Relaxed structures from a DFT study of interstitial O at the Si core of the basal 90° Shockley partial in SiC (P63mc)

They can include metastable forms and reference structures, such as a clean host or a free molecule. Learned potentials proposed many of the starting structures, and made any amorphous part.

The defect in the dipole's cell (C448OSi448, charge -2), relaxed in r2SCAN:
897
Lattice="19.5304 -20.1947 -1.4829 17.7455 20.1947 1.5496 0 0 12.3107" pbc="T T T"
C 7.015 -2.983 -0.08
Si 5.339 -2.255 -0.094
C 19.142 -17.961 0.007
Si 20.928 -17.339 -0.007
C 15.706 -15.416 0.019
C 21.004 -15.444 0.008
Si 17.476 -14.795 0.016
Si 22.79 -14.821 0.008
C 17.507 -12.901 0.027
C 22.823 -12.917 0.028
Si 15.739 -12.276 0.032
Si 21.049 -12.28 0.029
Si 26.393 -12.306 0.046
C 10.427 -10.427 0.03
C 15.737 -10.395 0.041
C 21.053 -10.387 0.041
C 26.399 -10.391 0.049
Si 13.961 -9.785 0.041
Si 19.272 -9.755 0.044
Si 24.617 -9.742 0.045
C 8.646 -7.96 0.007
Si 10.418 -7.365 0.04
C 31.799 -5.279 0.031
Si 6.936 -4.858 -0.029
C 33.736 -2.797 0.022
Si 31.958 -2.091 0.024
C 13.937 -7.904 0.053
C 19.244 -7.861 0.055
C 24.606 -7.832 0.051
C 29.969 -7.811 0.052
Si 15.691 -7.26 0.059
Si 21.016 -7.226 0.055
Si 26.388 -7.173 0.053
C 10.409 -5.514 0.062
C 15.636 -5.376 0.077
C 20.955 -5.338 0.064
C 26.359 -5.268 0.059
Si 12.135 -4.823 0.081
Si 17.384 -4.726 0.074
Si 22.725 -4.688 0.062
Si 28.151 -4.585 0.065
C 12.08 -2.936 0.125
C 17.264 -2.834 0.088
C 22.595 -2.799 0.069
C 28.09 -2.664 0.09
Si 15.473 -2.218 0.107
Si 20.775 -2.184 0.075
Si 26.177 -2.076 0.088
C 15.241 -0.332 0.132
C 20.536 -0.303 0.08
C 25.779 -0.227 0.121
C 32.425 -0.233 0.08
Si 18.747 0.323 0.09
Si 24.006 0.361 0.095
Si 10.319 -2.41 0.154
Si 13.42 0.28 0.186
C 9.896 -0.576 0.451
C 8.312 -0.56 1.105
Si 7.892 -2.394 1.445
C 2.951 -0.316 1.437
Si 4.773 0.294 1.38
C 4.954 2.186 1.443
Si 6.788 2.772 1.445
Si 18.266 -17.328 1.544
C 23.671 -15.467 1.542
Si 20.123 -14.807 1.55
Si 7.766 -7.359 1.54
C 7.779 -5.501 1.524
C 4.445 -2.878 1.458
Si 2.723 -2.213 1.468
C 29.687 -0.198 1.513
C 6.829 4.681 1.498
Si 10.428 10.455 1.543
C 15.799 12.318 1.538
C 21.1 12.281 1.538
Si 17.584 12.936 1.535
Si 22.872 12.881 1.538
Si 12.233 13.006 1.529
C 17.648 14.828 1.519
C 22.91 14.759 1.517
Si 14.093 15.507 1.519
Si 19.438 15.453 1.512
C 19.567 17.35 1.486
Si 17.823 18.001 1.497
C 18.345 -15.435 1.553
Si 14.838 -14.78 1.56
C 14.862 -12.894 1.568
C 20.159 -12.908 1.564
C 25.495 -12.94 1.579
Si 13.091 -12.281 1.57
Si 18.388 -12.279 1.568
Si 23.718 -12.289 1.571
C 13.088 -10.411 1.577
C 18.389 -10.391 1.58
C 23.726 -10.386 1.582
Si 11.311 -9.818 1.572
Si 16.612 -9.764 1.582
Si 21.942 -9.75 1.582
Si 27.291 -9.736 1.591
C 11.299 -7.952 1.579
C 16.583 -7.875 1.595
C 21.921 -7.849 1.592
C 27.293 -7.813 1.591
Si 13.049 -7.304 1.593
Si 18.346 -7.24 1.596
Si 23.699 -7.204 1.592
Si 29.078 -7.157 1.595
C 13.013 -5.428 1.616
C 18.284 -5.354 1.609
C 23.648 -5.312 1.6
C 29.091 -5.235 1.592
Si 9.541 -4.923 1.602
Si 14.746 -4.753 1.62
Si 20.043 -4.711 1.606
Si 25.428 -4.639 1.601
Si 30.923 -4.636 1.582
C 14.643 -2.86 1.645
C 19.915 -2.82 1.614
C 25.309 -2.753 1.615
C 31.008 -2.743 1.573
Si 18.113 -2.199 1.626
Si 23.46 -2.151 1.613
Si 34.681 -2.175 1.564
Si 29.2 -2.033 1.562
C 17.895 -0.314 1.635
C 23.159 -0.282 1.619
C 34.965 -0.286 1.588
Si 21.387 0.335 1.616
Si 36.737 0.339 1.56
Si 31.474 0.386 1.567
C 10.51 2.087 1.646
C 15.927 2.205 1.632
C 21.234 2.23 1.604
C 31.616 2.282 1.563
C 26.425 2.378 1.592
Si 12.302 2.774 1.639
Si 17.692 2.84 1.615
Si 22.984 2.868 1.597
Si 33.386 2.888 1.563
Si 28.169 2.974 1.567
C 12.236 4.678 1.598
C 17.608 4.73 1.593
C 22.916 4.756 1.583
C 28.184 4.845 1.567
Si 8.633 5.295 1.561
Si 14.02 5.339 1.593
Si 19.377 5.365 1.586
Si 24.671 5.404 1.576
Si 29.948 5.437 1.576
C 8.64 7.226 1.554
C 13.991 7.247 1.573
C 19.336 7.26 1.571
C 24.643 7.284 1.57
C 29.956 7.313 1.58
Si 12.205 7.876 1.567
Si 17.558 7.884 1.57
Si 22.872 7.882 1.569
Si 28.179 7.903 1.576
C 12.205 9.789 1.551
C 17.549 9.776 1.556
C 22.857 9.759 1.559
Si 15.775 10.417 1.552
Si 21.09 10.392 1.554
Si 26.397 10.367 1.567
C 9.558 -3.091 1.665
Si 12.863 -2.261 1.672
Si 16.093 0.311 1.66
Si 26.633 0.501 1.691
C 12.57 -0.377 1.754
Si 10.704 0.186 1.889
Si 7.499 0.207 2.754
C 5.631 -0.36 2.889
Si 6.936 -4.858 3.049
C 7.015 -2.983 2.998
Si 5.339 -2.255 2.984
C 0.303 -0.301 3.024
Si 2.1 0.323 2.991
C 7.694 2.107 2.973
C 2.266 2.217 3.008
Si 4.073 2.83 2.992
Si 5.94 5.339 3.039
Si 22.073 15.419 3.048
C 16.909 17.366 3.039
C 19.127 -17.965 3.08
Si 20.919 -17.342 3.067
C 15.704 -15.42 3.097
C 20.998 -15.447 3.084
Si 17.472 -14.799 3.094
Si 22.787 -14.822 3.084
C 17.506 -12.904 3.105
C 22.822 -12.917 3.105
Si 15.739 -12.278 3.108
Si 21.047 -12.282 3.106
Si 26.393 -12.306 3.124
C 10.428 -10.426 3.108
C 15.736 -10.396 3.118
C 21.052 -10.388 3.118
C 26.4 -10.391 3.126
Si 13.961 -9.785 3.119
Si 19.271 -9.757 3.121
Si 24.62 -9.739 3.122
C 8.646 -7.96 3.085
C 13.937 -7.904 3.131
C 19.244 -7.862 3.133
C 24.612 -7.826 3.129
C 29.973 -7.819 3.133
Si 10.418 -7.366 3.117
Si 15.691 -7.26 3.136
Si 21.016 -7.227 3.132
Si 26.397 -7.164 3.13
C 10.41 -5.514 3.14
C 20.954 -5.339 3.142
C 31.814 -5.307 3.122
C 26.377 -5.25 3.133
Si 22.725 -4.688 3.14
Si 28.176 -4.549 3.124
C 22.593 -2.801 3.148
C 33.751 -2.803 3.107
C 28.169 -2.579 3.117
Si 31.975 -2.135 3.112
Si 26.194 -2.045 3.142
C 32.292 -0.256 3.109
Si 34.073 0.354 3.104
Si 28.769 0.507 3.062
C 34.234 2.247 3.101
C 23.853 2.256 3.135
C 29.021 2.381 3.094
Si 9.548 2.697 3.138
Si 20.349 2.849 3.142
Si 25.574 2.942 3.131
Si 30.769 2.927 3.103
C 9.532 4.632 3.117
C 14.931 4.716 3.137
C 20.269 4.739 3.126
C 25.545 4.818 3.12
C 30.822 4.812 3.11
Si 11.323 5.305 3.128
Si 16.707 5.358 3.129
Si 22.031 5.375 3.121
Si 27.306 5.44 3.11
C 11.313 7.228 3.108
C 16.668 7.258 3.112
C 21.993 7.264 3.11
C 27.296 7.311 3.113
Si 9.533 7.877 3.094
Si 14.884 7.882 3.109
Si 20.22 7.881 3.108
Si 25.521 7.894 3.11
C 9.538 9.797 3.083
C 14.88 9.782 3.094
C 20.206 9.767 3.095
C 25.51 9.762 3.105
Si 13.102 10.433 3.087
Si 18.438 10.406 3.092
Si 23.739 10.376 3.097
C 13.122 12.347 3.072
C 18.457 12.302 3.077
C 23.739 12.253 3.082
Si 20.235 12.917 3.074
Si 14.917 12.958 3.073
C 20.292 14.807 3.055
C 14.975 14.852 3.06
Si 16.78 15.471 3.056
C 15.635 -5.376 3.154
Si 12.135 -4.823 3.159
Si 17.383 -4.726 3.152
C 12.08 -2.936 3.203
C 17.262 -2.834 3.165
Si 10.319 -2.41 3.232
Si 15.472 -2.218 3.184
Si 20.775 -2.184 3.153
C 15.239 -0.332 3.209
C 20.539 -0.303 3.157
C 25.746 -0.226 3.181
Si 18.749 0.323 3.168
Si 24.009 0.359 3.157
C 13.239 2.174 3.189
C 18.591 2.218 3.154
Si 15.013 2.823 3.168
Si 13.42 0.28 3.264
C 9.896 -0.576 3.529
C 8.313 -0.56 4.183
C 4.445 -2.878 4.536
Si 7.892 -2.394 4.523
Si 2.722 -2.213 4.546
C 2.955 -0.318 4.516
Si 4.774 0.294 4.459
C 4.955 2.186 4.521
Si 6.789 2.771 4.523
Si 18.262 -17.328 4.621
C 23.67 -15.468 4.618
C 18.343 -15.435 4.631
Si 14.84 -14.778 4.638
Si 20.121 -14.808 4.627
C 14.864 -12.892 4.646
C 20.158 -12.909 4.642
Si 13.092 -12.281 4.647
Si 18.387 -12.28 4.645
Si 23.718 -12.288 4.647
Si 11.311 -9.818 4.65
Si 7.766 -7.359 4.618
C 7.78 -5.501 4.602
Si 34.678 -2.177 4.645
Si 29.216 -2.015 4.643
C 34.913 -0.285 4.643
C 29.699 -0.189 4.597
Si 36.708 0.337 4.626
Si 31.439 0.385 4.641
C 31.61 2.279 4.641
Si 33.373 2.883 4.64
Si 28.173 2.988 4.641
C 6.83 4.68 4.576
C 28.186 4.854 4.648
Si 8.633 5.295 4.638
C 8.641 7.226 4.632
C 19.336 7.26 4.649
C 24.641 7.294 4.65
Si 12.206 7.876 4.644
Si 17.558 7.884 4.648
Si 22.87 7.886 4.647
C 12.207 9.788 4.629
C 17.549 9.776 4.634
C 22.855 9.762 4.637
Si 15.775 10.417 4.63
Si 21.089 10.393 4.632
Si 26.397 10.367 4.644
Si 10.429 10.451 4.622
C 15.798 12.318 4.616
C 21.099 12.282 4.616
Si 17.583 12.936 4.613
Si 22.872 12.881 4.616
Si 12.239 12.991 4.614
C 17.647 14.828 4.598
C 22.91 14.76 4.595
Si 14.1 15.498 4.601
Si 19.438 15.452 4.59
C 19.566 17.349 4.564
Si 17.823 17.999 4.576
C 25.494 -12.94 4.655
C 13.088 -10.411 4.655
C 18.389 -10.391 4.657
C 23.726 -10.385 4.658
Si 16.612 -9.765 4.66
Si 21.942 -9.749 4.658
Si 27.292 -9.736 4.667
C 11.299 -7.953 4.657
C 16.582 -7.875 4.673
C 21.922 -7.848 4.668
C 27.294 -7.812 4.668
Si 13.049 -7.304 4.671
Si 18.345 -7.241 4.673
Si 23.702 -7.202 4.669
Si 29.078 -7.154 4.668
C 13.013 -5.428 4.694
C 18.282 -5.355 4.686
C 23.653 -5.31 4.675
C 29.091 -5.226 4.662
Si 9.541 -4.923 4.68
Si 14.746 -4.753 4.697
Si 20.042 -4.711 4.683
Si 25.436 -4.633 4.673
Si 30.925 -4.643 4.661
C 9.558 -3.091 4.743
C 14.643 -2.86 4.723
C 19.911 -2.821 4.69
C 31.013 -2.754 4.654
C 25.329 -2.748 4.677
Si 18.111 -2.199 4.703
Si 23.469 -2.148 4.682
C 17.893 -0.314 4.71
C 23.165 -0.281 4.692
Si 16.092 0.311 4.737
Si 21.39 0.335 4.693
Si 26.686 0.491 4.695
C 10.51 2.087 4.724
C 15.927 2.206 4.709
C 21.233 2.23 4.681
C 26.436 2.374 4.665
Si 12.302 2.774 4.717
Si 17.692 2.84 4.691
Si 22.982 2.867 4.671
C 12.237 4.678 4.676
C 17.608 4.73 4.67
C 22.916 4.758 4.661
Si 14.02 5.339 4.671
Si 19.377 5.365 4.663
Si 24.667 5.417 4.655
Si 29.952 5.436 4.65
C 13.991 7.247 4.651
C 29.957 7.313 4.656
Si 28.18 7.905 4.653
Si 12.863 -2.261 4.75
C 12.57 -0.376 4.832
Si 10.704 0.186 4.966
Si 7.499 0.207 5.832
C 5.633 -0.36 5.967
Si 20.923 -17.34 6.142
Si 6.936 -4.858 6.127
C 7.016 -2.984 6.076
Si 5.34 -2.255 6.062
C 0.29 -0.3 6.09
Si 2.094 0.323 6.063
Si 28.816 0.516 6.114
C 7.694 2.107 6.051
C 2.263 2.216 6.081
Si 4.071 2.83 6.068
Si 5.94 5.338 6.116
C 14.978 14.849 6.143
C 20.291 14.807 6.133
Si 22.073 15.419 6.126
Si 16.78 15.472 6.136
C 16.908 17.368 6.12
C 19.134 -17.962 6.152
C 15.704 -15.418 6.176
C 21.001 -15.446 6.16
Si 17.475 -14.796 6.173
Si 22.789 -14.821 6.161
C 17.507 -12.902 6.184
C 22.823 -12.917 6.181
Si 15.739 -12.276 6.186
Si 21.048 -12.281 6.182
Si 26.393 -12.306 6.201
C 10.428 -10.427 6.187
C 15.736 -10.396 6.197
C 21.053 -10.387 6.194
C 26.4 -10.391 6.203
Si 13.96 -9.785 6.197
Si 19.272 -9.755 6.197
Si 24.619 -9.74 6.199
C 8.646 -7.96 6.163
C 13.937 -7.904 6.209
C 19.244 -7.861 6.209
C 24.611 -7.827 6.206
C 29.972 -7.819 6.207
Si 10.418 -7.365 6.195
Si 15.691 -7.26 6.214
Si 21.016 -7.227 6.209
Si 26.396 -7.166 6.207
C 10.41 -5.514 6.217
C 15.636 -5.376 6.232
C 20.953 -5.339 6.218
C 26.376 -5.253 6.208
C 31.813 -5.308 6.203
Si 12.135 -4.823 6.236
Si 17.383 -4.726 6.229
Si 22.723 -4.689 6.214
Si 28.175 -4.555 6.197
C 17.263 -2.834 6.244
C 22.589 -2.802 6.216
C 33.747 -2.803 6.189
C 28.167 -2.589 6.184
Si 20.772 -2.184 6.225
Si 26.196 -2.056 6.212
Si 31.971 -2.134 6.192
C 20.531 -0.303 6.228
C 32.275 -0.254 6.192
C 25.791 -0.229 6.238
Si 18.745 0.324 6.243
Si 24.021 0.355 6.222
Si 34.058 0.354 6.179
C 18.589 2.218 6.231
C 34.229 2.246 6.178
C 23.853 2.254 6.209
C 29.031 2.393 6.179
Si 9.548 2.697 6.216
Si 15.013 2.822 6.246
Si 20.347 2.851 6.218
Si 25.57 2.949 6.192
Si 30.775 2.935 6.18
C 9.533 4.632 6.195
C 14.932 4.715 6.214
C 20.268 4.739 6.203
C 25.543 4.823 6.192
C 30.826 4.818 6.188
Si 11.323 5.305 6.206
Si 16.707 5.358 6.206
Si 22.03 5.376 6.197
Si 27.304 5.445 6.186
C 11.313 7.229 6.186
C 16.669 7.257 6.189
C 21.993 7.265 6.188
C 27.295 7.315 6.191
Si 9.533 7.876 6.171
Si 14.885 7.881 6.187
Si 20.22 7.881 6.186
Si 25.52 7.896 6.189
C 9.537 9.795 6.16
C 14.881 9.78 6.172
C 20.206 9.767 6.173
C 25.51 9.763 6.184
Si 13.104 10.429 6.167
Si 18.437 10.406 6.17
Si 23.738 10.377 6.175
C 13.126 12.338 6.155
C 18.456 12.303 6.155
C 23.739 12.253 6.159
Si 20.234 12.917 6.152
Si 14.918 12.956 6.154
C 12.08 -2.936 6.28
Si 10.319 -2.41 6.31
Si 15.472 -2.218 6.263
C 15.24 -0.332 6.288
Si 13.42 0.281 6.342
C 13.239 2.174 6.267
C 9.897 -0.576 6.607
C 8.313 -0.56 7.261
Si 4.772 0.294 7.534
C 4.445 -2.877 7.613
Si 7.892 -2.394 7.601
Si 2.722 -2.213 7.623
C 2.951 -0.317 7.59
C 4.953 2.186 7.597
Si 6.788 2.771 7.6
C 19.564 17.35 7.643
Si 18.282 -17.32 7.695
C 23.671 -15.467 7.696
C 18.354 -15.428 7.707
Si 14.841 -14.776 7.716
Si 20.129 -14.803 7.703
C 14.861 -12.891 7.723
C 20.162 -12.905 7.719
C 25.495 -12.94 7.733
Si 13.09 -12.282 7.725
Si 18.392 -12.273 7.721
Si 23.718 -12.289 7.724
C 13.087 -10.411 7.733
C 18.391 -10.387 7.733
C 23.725 -10.386 7.735
Si 11.311 -9.818 7.728
Si 16.612 -9.764 7.737
Si 21.941 -9.75 7.736
Si 27.29 -9.737 7.745
C 11.299 -7.952 7.735
C 21.919 -7.85 7.745
C 27.292 -7.815 7.745
Si 7.766 -7.359 7.696
Si 13.049 -7.304 7.749
Si 23.698 -7.206 7.746
Si 29.077 -7.16 7.742
C 7.78 -5.501 7.68
C 29.09 -5.24 7.733
Si 25.425 -4.645 7.743
Si 30.921 -4.641 7.741
C 25.301 -2.762 7.735
C 31.004 -2.748 7.735
Si 23.455 -2.151 7.748
Si 34.669 -2.174 7.727
Si 29.198 -2.052 7.717
C 23.145 -0.282 7.748
C 34.924 -0.283 7.708
C 29.677 -0.217 7.713
Si 36.715 0.339 7.697
Si 31.432 0.394 7.73
C 31.61 2.281 7.721
C 26.42 2.396 7.73
Si 22.979 2.868 7.745
Si 33.379 2.887 7.719
Si 28.17 2.998 7.711
C 6.829 4.68 7.653
C 17.608 4.73 7.748
C 22.915 4.757 7.737
C 28.184 4.857 7.725
Si 8.633 5.295 7.716
Si 14.02 5.339 7.749
Si 19.377 5.365 7.741
Si 24.668 5.408 7.735
Si 29.952 5.438 7.727
C 8.64 7.226 7.71
C 13.991 7.247 7.729
C 19.336 7.26 7.727
C 24.642 7.287 7.73
C 29.957 7.313 7.734
Si 12.206 7.876 7.723
Si 17.558 7.884 7.726
Si 22.871 7.883 7.726
Si 28.179 7.904 7.732
C 12.207 9.788 7.708
C 17.548 9.776 7.712
C 22.856 9.76 7.715
Si 15.774 10.417 7.709
Si 21.09 10.393 7.71
Si 26.397 10.367 7.722
Si 10.429 10.45 7.698
C 15.798 12.319 7.697
C 21.1 12.281 7.694
Si 17.583 12.937 7.692
Si 22.872 12.881 7.694
Si 12.239 12.99 7.693
C 17.646 14.829 7.678
C 22.91 14.759 7.673
Si 14.098 15.498 7.681
Si 19.437 15.453 7.669
Si 17.818 18 7.655
C 16.583 -7.874 7.75
Si 18.346 -7.24 7.751
C 13.013 -5.428 7.771
C 18.284 -5.354 7.764
C 23.646 -5.315 7.75
Si 9.541 -4.923 7.758
Si 14.746 -4.753 7.775
Si 20.043 -4.71 7.76
C 9.558 -3.091 7.82
C 14.643 -2.86 7.801
C 19.915 -2.82 7.768
Si 12.863 -2.261 7.828
Si 18.113 -2.199 7.781
C 17.896 -0.314 7.789
Si 16.093 0.311 7.815
Si 21.378 0.336 7.76
Si 26.619 0.528 7.781
C 10.51 2.087 7.801
C 15.927 2.205 7.787
C 21.23 2.231 7.756
Si 12.302 2.774 7.795
Si 17.692 2.84 7.769
C 12.237 4.678 7.753
C 12.57 -0.376 7.909
Si 10.704 0.186 8.044
Si 7.498 0.207 8.909
C 5.631 -0.36 9.044
Si 5.339 -2.255 9.139
Si 2.096 0.325 9.139
Si 28.638 0.531 9.056
C 7.693 2.107 9.128
Si 4.072 2.831 9.145
C 19.14 -17.958 9.234
Si 20.927 -17.338 9.222
C 21.004 -15.443 9.239
Si 22.791 -14.82 9.239
C 8.646 -7.96 9.24
Si 6.936 -4.858 9.204
C 7.016 -2.983 9.153
C 28.08 -2.672 9.203
C 0.294 -0.298 9.165
Si 34.104 0.367 9.244
C 2.264 2.218 9.158
Si 5.94 5.339 9.194
Si 9.533 7.876 9.249
C 9.537 9.797 9.238
Si 13.102 10.433 9.248
Si 18.438 10.406 9.248
C 13.122 12.347 9.24
C 18.458 12.302 9.233
C 23.739 12.252 9.237
Si 20.235 12.917 9.229
Si 14.916 12.96 9.235
C 20.292 14.807 9.211
C 14.973 14.855 9.226
Si 22.073 15.419 9.204
Si 16.777 15.473 9.216
C 16.902 17.369 9.201
C 15.735 -15.376 9.254
Si 17.495 -14.774 9.25
C 17.516 -12.888 9.261
C 22.824 -12.916 9.26
Si 15.742 -12.275 9.264
Si 21.05 -12.28 9.261
Si 26.393 -12.306 9.279
C 10.427 -10.427 9.264
C 15.737 -10.395 9.274
C 21.053 -10.387 9.273
C 26.399 -10.391 9.281
Si 13.961 -9.784 9.274
Si 19.272 -9.755 9.276
Si 24.616 -9.743 9.277
C 13.937 -7.904 9.286
C 19.244 -7.861 9.287
C 24.605 -7.833 9.284
C 29.969 -7.812 9.288
Si 10.418 -7.365 9.273
Si 15.691 -7.26 9.292
Si 21.016 -7.226 9.287
Si 26.387 -7.175 9.284
C 10.41 -5.514 9.295
C 15.636 -5.376 9.309
C 20.955 -5.338 9.296
C 26.356 -5.27 9.283
C 31.798 -5.28 9.294
Si 12.135 -4.823 9.314
Si 17.384 -4.726 9.307
Si 22.725 -4.688 9.293
Si 28.147 -4.59 9.256
C 17.264 -2.834 9.321
C 22.596 -2.798 9.298
C 33.723 -2.787 9.276
Si 15.473 -2.218 9.34
Si 20.776 -2.183 9.306
Si 26.148 -2.078 9.263
Si 31.934 -2.095 9.289
C 20.541 -0.302 9.311
C 25.689 -0.241 9.266
C 32.309 -0.218 9.267
Si 18.749 0.324 9.323
Si 23.963 0.358 9.282
C 13.239 2.174 9.345
C 18.59 2.218 9.309
C 23.844 2.256 9.287
C 34.256 2.262 9.252
C 29.02 2.357 9.255
Si 9.548 2.697 9.294
Si 15.013 2.822 9.323
Si 20.347 2.849 9.296
Si 25.573 2.928 9.28
Si 30.785 2.925 9.263
C 9.532 4.632 9.272
C 14.931 4.715 9.292
C 20.268 4.738 9.281
C 25.545 4.805 9.278
C 30.819 4.808 9.266
Si 11.323 5.305 9.284
Si 16.707 5.358 9.284
Si 22.03 5.374 9.276
Si 27.302 5.437 9.267
C 11.312 7.228 9.263
C 16.668 7.258 9.267
C 21.993 7.263 9.266
C 27.295 7.308 9.27
Si 14.884 7.882 9.265
Si 20.22 7.881 9.264
Si 25.521 7.894 9.267
C 14.879 9.782 9.25
C 20.206 9.767 9.251
C 25.511 9.761 9.261
Si 23.739 10.376 9.252
C 12.08 -2.936 9.358
Si 10.319 -2.41 9.387
C 15.24 -0.332 9.365
Si 13.42 0.28 9.419
C 9.896 -0.576 9.684
C 8.312 -0.56 10.338
Si 4.772 0.295 10.612
C 4.445 -2.877 10.69
Si 7.892 -2.394 10.678
Si 2.723 -2.212 10.7
C 2.951 -0.316 10.668
C 28.136 -0.266 10.741
C 4.953 2.187 10.675
Si 6.788 2.772 10.678
C 6.829 4.681 10.731
Si 19.438 15.453 10.746
C 19.565 17.35 10.72
Si 17.821 18.001 10.731
Si 18.289 -17.317 10.783
C 23.671 -15.466 10.775
C 18.356 -15.425 10.787
Si 14.845 -14.77 10.795
Si 20.131 -14.802 10.784
C 14.862 -12.888 10.802
C 20.163 -12.904 10.798
C 25.495 -12.94 10.811
Si 13.089 -12.282 10.802
Si 18.393 -12.273 10.803
Si 23.718 -12.289 10.803
C 13.087 -10.412 10.809
C 18.391 -10.387 10.814
C 23.725 -10.387 10.814
Si 11.311 -9.818 10.805
Si 16.613 -9.764 10.815
Si 21.941 -9.75 10.815
Si 27.29 -9.737 10.823
C 11.299 -7.952 10.812
C 16.583 -7.874 10.828
C 21.92 -7.849 10.824
C 27.289 -7.814 10.824
Si 7.766 -7.359 10.773
Si 13.05 -7.303 10.827
Si 18.346 -7.24 10.829
Si 23.698 -7.205 10.824
Si 29.072 -7.15 10.824
C 7.779 -5.501 10.757
C 13.013 -5.428 10.849
C 18.284 -5.354 10.842
C 23.648 -5.312 10.831
C 29.065 -5.222 10.817
Si 9.541 -4.923 10.835
Si 20.044 -4.71 10.839
Si 25.43 -4.643 10.83
Si 30.874 -4.577 10.817
C 19.915 -2.82 10.847
C 25.32 -2.748 10.837
C 30.879 -2.621 10.811
Si 34.678 -2.169 10.801
Si 23.461 -2.15 10.84
Si 28.848 -2.019 10.792
C 34.939 -0.275 10.791
Si 36.726 0.343 10.776
Si 26.461 0.389 10.829
C 21.231 2.229 10.837
C 26.436 2.295 10.813
C 31.712 2.389 10.801
Si 17.693 2.84 10.848
Si 22.978 2.867 10.828
Si 28.165 2.958 10.793
Si 33.449 2.951 10.798
C 12.236 4.678 10.831
C 17.608 4.73 10.826
C 22.915 4.755 10.817
C 28.176 4.829 10.801
Si 8.633 5.295 10.794
Si 14.02 5.339 10.827
Si 19.377 5.365 10.819
Si 24.667 5.408 10.812
Si 29.944 5.429 10.804
C 8.64 7.226 10.787
C 13.991 7.247 10.806
C 19.336 7.259 10.805
C 24.642 7.286 10.806
C 29.953 7.307 10.811
Si 12.205 7.876 10.801
Si 17.558 7.884 10.803
Si 22.87 7.883 10.803
Si 28.178 7.903 10.81
C 12.205 9.789 10.786
C 17.549 9.775 10.789
C 22.856 9.759 10.792
Si 15.775 10.417 10.786
Si 21.09 10.392 10.787
Si 26.397 10.367 10.8
Si 10.428 10.454 10.778
C 15.799 12.318 10.773
C 21.1 12.281 10.771
Si 17.584 12.937 10.769
Si 22.872 12.881 10.771
Si 12.232 13.006 10.778
C 17.647 14.829 10.754
C 22.911 14.759 10.75
Si 14.088 15.511 10.763
Si 14.746 -4.753 10.853
C 9.558 -3.091 10.898
C 14.643 -2.86 10.879
Si 12.863 -2.261 10.906
Si 18.113 -2.199 10.859
C 17.896 -0.314 10.867
C 23.166 -0.278 10.852
Si 16.093 0.311 10.893
Si 21.386 0.335 10.852
Si 31.781 0.547 10.854
C 10.51 2.087 10.879
C 15.927 2.205 10.865
Si 12.302 2.774 10.873
C 12.57 -0.376 10.987
Si 10.704 0.186 11.122
O 30.278 0.202 11.136
Si 7.498 0.207 11.987
C 5.63 -0.36 12.122
C 0.296 -0.297 12.248
Si 2.097 0.325 12.219
Si 29.064 0.525 12.207
C 7.693 2.107 12.206
C 2.265 2.218 12.239
Si 4.073 2.831 12.224
C 34.267 2.263 12.34
C 29.023 2.374 12.326
Si 30.794 2.952 12.338
C 25.548 4.8 12.344
C 30.822 4.823 12.345
Si 5.94 5.339 12.272
Si 27.304 5.434 12.343
C 11.312 7.228 12.341
C 16.668 7.258 12.345
C 21.993 7.263 12.343
C 27.295 7.306 12.346
Si 9.533 7.877 12.327
Si 14.884 7.882 12.343
Si 20.22 7.881 12.341
Si 25.521 7.893 12.343
C 9.537 9.798 12.316
C 14.88 9.782 12.327
C 20.206 9.767 12.328
C 25.511 9.761 12.338
Si 13.102 10.433 12.322
Si 18.438 10.406 12.325
Si 23.739 10.375 12.33
C 13.124 12.345 12.311
C 18.458 12.302 12.31
C 23.739 12.252 12.315
Si 20.235 12.917 12.307
Si 14.917 12.96 12.308
C 20.293 14.807 12.288
C 14.975 14.853 12.296
Si 22.073 15.419 12.281
Si 16.779 15.473 12.291
C 16.907 17.37 12.274
Si 34.158 0.364 12.369
C 13.239 2.174 12.423
C 18.59 2.218 12.387
C 23.851 2.254 12.367
Si 9.548 2.697 12.371
Si 15.013 2.822 12.401
Si 20.348 2.85 12.376
Si 25.578 2.92 12.358
C 9.532 4.632 12.35
C 14.931 4.716 12.37
C 20.268 4.738 12.36
Si 11.322 5.305 12.361
Si 16.707 5.358 12.362
Si 22.03 5.374 12.354
